Simulation summary

Task: estimate the r2SCAN+D3(BJ)-ATM result for a neutral rhodium-on-niobium antisite defect (site 1 of 7) in Rh$_{3}$Nb$_{13}$ (Amm2) (32-atom supercell).
Answer: average DOS within approximately ±0.4 eV of the Fermi level 0.800 states/eV per atom